Computed values

At the HSE06 on r2SCAN+rVV10 geometries level, a freestanding (100)-oriented nonpolar Pbcn ZrO$_{2}$ thin film with a thickness of 5 cation layers (bare slab, Miller indices for a 5.0 × 5.6 × 5.2 Å cell) (remark: this method missed its lab check; the Pbcn crystal isn't quite a minimum; it may have no barrier to the lower form; only metastable; the k-mesh can miss a band edge) shows an ionization energy (IE) from the bulk VBM to the mean vacuum level of the two faces of 8.67 eV.
According to HSE06 on r2SCAN+rVV10 geometries, a free-standing HfO$_{2}$ slab (parent phase: tetragonal P42/nmc, orientation: (100), cation layers: 8) (indexed using lattice constants 3.6 × 3.6 × 5.2 Å, double-sided O adsorption as peroxo species, +1 O per face per lateral cell of 37 Å²) (remark: not checked against measurements; it may have no barrier to the lower form; only metastable; the k-mesh can miss a band edge) has an ionization energy averaged over both surfaces of 7.21 eV, an electron affinity averaged over both surfaces of 1.96 eV and a calculated band gap E$_{g}$ (counting any surface states) of 5.25 eV.
At the r2SCAN+rVV10 level, a slab model of the monoclinic Hf$_{0.5}$Zr$_{0.5}$O$_{2}$ (100) surface (P21/c, free-standing, 6 cation layers) (alternating planes of hafnium and zirconium, uptake of 2 H$_{2}$O per 27 Å² cell on each face) (remark: the same calculation in HSE06 missed its lab check; sensitive to the arrangement of H; the k-mesh can miss a band edge) shows an ionization energy (IE) from the bulk VBM to the mean vacuum level of the two faces of 6.76 eV.